Simulation summary

Crystal; Space group; System; Theory; Remark; Result; observed
tantalum silicide TaSi2; P3_212, trigonal; gallium at the silicon position (GaSi), 1/18 substitution; r2SCAN meta-GGA; -; near-Fermi-level density of states (DOS, window half-width ≈ 0.4 eV) 0.275 states/eV per atom; -
intermetallic FeCo2PdNi4; P-4m2, tetragonal; neutral iron on the palladium site (FePd), 32 atoms per supercell; BEEF-vdW; -; "near-Fermi-level density of states (DOS, window half-width ≈ 0.4 eV) 1.084 states/eV per atom; spin polarisation near the Fermi level -67.55 %; net μ_spin per cell 38 Bohr magnetons; highest spin magnetic moment among all atomic sites 2.779 Bohr magnetons"; -
Mg8YAg4; C2/m; -; AM05; -; near-Fermi-level density of states (DOS, window half-width ≈ 0.4 eV) 0.494 states/eV per atom; -
lanthanum scandium palladium antimonide La2ScPd4Sb3; P-4m2, tetragonal; silver at the palladium position (AgPd) (site 2 of 3), 12.5% Ag-doped; r2SCAN meta-GGA; -; "lattice parameter a 4.463 Å; unit cell dimension c 11.50 Å; ⟨d⟩ from the doped site to its 4 NNs 2.763 Å; ΔV_atom/V_atom 0.898 %"; -
MgTiCu4; P4/mmm; -; r2SCAN meta-GGA; -; "near-Fermi-level density of states (DOS, window half-width ≈ 0.4 eV) 0.461 states/eV per atom; spin polarisation near the Fermi level 16.16 %; highest spin magnetic moment among all atomic sites 0.461 Bohr magnetons"; -
TaNb5C6; R32; S substituting for C (site 3 of 3), 1 in 12; r2SCAN meta-GGA; -; near-Fermi-level density of states (DOS, window half-width ≈ 0.4 eV) 0.453 states/eV per atom; -
calcium iron nitride Ca3FeN3; Cmcm, orthorhombic; (001)-oriented surface, thickness t = 12.4 Å; HSE06 hybrid DFT; doubtful: the gap is so narrow that the bands may be crossed or inverted; theoretical bandgap 0.0 eV; -
hafnium zirconium nitride HfZrN; P3m1, trigonal; (11-20)-oriented surface, thickness t = 11.3 Å; HSE06 hybrid DFT; -; theoretical bandgap 0.0 eV; -
sodium platinum sulfide Na2PtS2; Immm, orthorhombic; -; rSCAN; doubtful: it includes the strain energy of another functional's geometry; ΔEf -1.0 eV/atom; -
B6C; R-3m, rhombohedral; gallium at the boron position (GaB) (next to 1 C), 1/48 substitution; DFT-LDA; doubtful: it includes the strain energy of another functional's geometry; substitution energy E_sub 3.5 eV; -
intermetallic HfTiMoPd; P4mm, tetragonal; -; r²SCAN+rVV10; doubtful: it includes the strain energy of another functional's geometry; ΔEf -0.4 eV/atom; -
iridium cobalt silicide IrCo3Si2; Pmc2_1, orthorhombic; neutral cobalt on the iridium site (CoIr), 24-atom simulation cell, with respect to the elemental phases; HSE06 hybrid DFT; doubtful: it includes the strain energy of another functional's geometry; formation energy 0.5 eV; -
Cd3Zn2Te4Se; Cm; -; PET-MAD-S 1.6 (machine-learned potential); -; ΔEf -0.6 eV/atom; -
intermetallic SrMgRh4; F-43m, cubic; -; mBEEF; -; near-Fermi-level density of states (DOS, window half-width ≈ 0.4 eV) 0.964 states/eV per atom; -
intermetallic Ta2VFe; Fm-3m, cubic; (110)-oriented surface, thickness t = 8.7 Å; DFT (PBEsol); -; near-Fermi-level density of states (DOS, window half-width ≈ 0.2 eV) 1.272 states/eV per atom; -
magnesium palladium arsenide Mg2Pd3As2; C2/m, monoclinic; neutral arsenic vacancy defect (VAs), 28 atoms per supercell; HSE06 hybrid DFT; -; near-Fermi-level density of states (DOS, window half-width ≈ 0.4 eV) 0.300 states/eV per atom; -
gallium iron nitride GaFe3N4; P-43m, cubic; -; AM05; doubtful: it includes the strain energy of another functional's geometry; ΔEf -0.1 eV/atom; -
alpha-VIr; Cmmm, orthorhombic; -; BEEF-vdW; -; near-Fermi-level density of states (DOS, window half-width ≈ 0.4 eV) 0.804 states/eV per atom; -
intermetallic MgPt4Zn3; I4/mmm, tetragonal; cadmium at the zinc position (CdZn) (next to 4 Mg and 8 Pt), 1/15 substitution; r²SCAN+SOC; doubtful: it includes the strain energy of another functional's geometry; substitution energy E_sub 0.6 eV; -
intermetallic RhPt2Pd8; C2/m, monoclinic; (001)-oriented surface, thickness t = 11.8 Å; r²SCAN+SOC; -; electron work function 4.9 eV; -
intermetallic Ti6Ta2Mo; P-3, trigonal; (11-20)-oriented surface, thickness t = 15.7 Å; r²SCAN-L; -; electron work function 3.5 eV; -
intermetallic Sr7Pd2Ag2; Imm2, orthorhombic; neutral silver vacancy defect (VAg) (8-fold site), 33 atoms per supercell; r2SCAN meta-GGA; -; "mean radial displacement of the defect's first coordination shell (positive outward) 0.043 Å; displacement d_max of the most displaced host atom 0.076 Å"; -
vanadium oxide VO2; P-1, triclinic; (010)-oriented surface, thickness t = 15.0 Å; DFT (PBEsol); -; electron work function 4.8 eV; VO2 (P21/c): work function 4.81 eV
zirconium niobium selenide Zr2NbSe6; C2/m, monoclinic; two-dimensional crystal, number of layers: 1; BEEF-vdW; doubtful: it includes the strain energy of another functional's geometry; ΔEf -1.1 eV/atom; -
barium gold phosphide Ba8Au2P; C2/m, monoclinic; (001)-oriented surface, thickness t = 14.8 Å; r2SCAN meta-GGA; -; electron work function 2.5 eV; -
intermetallic CaMg4Rh; Pmma, orthorhombic; silver at the magnesium position (AgMg) (6-fold site), 1/16 substitution; HSE06 hybrid DFT; -; near-Fermi-level density of states (DOS, window half-width ≈ 0.4 eV) 0.421 states/eV per atom; -
intermetallic RhNi3; Pm-3m, cubic; -; HSE06 hybrid DFT; -; "near-Fermi-level density of states (DOS, window half-width ≈ 0.2 eV) 0.430 states/eV per atom; spin polarisation near the Fermi level -60.28 %; highest spin magnetic moment among all atomic sites 1.117 Bohr magnetons"; -
chalcopyrite-type CuPN2; -; indium at the copper position (InCu), 25% In-doped; SCAN+rVV10; -; theoretical energy gap between occupied and unoccupied states 0.554 eV; -
ZrSnS4; C2/m; -; HSE06+D3(BJ); -; theoretical bandgap 1.8 eV; -
yttrium scandium tin oxide Y2Sc4Sn3O2; I4/mmm, tetragonal; -; r2SCAN meta-GGA; -; "lattice parameter a 4.379 Å; unit cell dimension c 24.22 Å; calculated density 5.332 g/cm3; average distance from each atom to its closest neighbor 2.480 Å; shortest interatomic distance 2.206 Å"; -
La5CS4; I4/m, tetragonal; (110)-oriented surface, thickness t = 12.9 Å; vdW-DF2; -; electron work function 2.9 eV; -
FeCoNiB3; Pm; neutral Co vacancy (site 1 of 2), 48-atom cell, from the pure elements; SevenNet-0 (machine-learned potential); -; formation energy 1.1 eV; -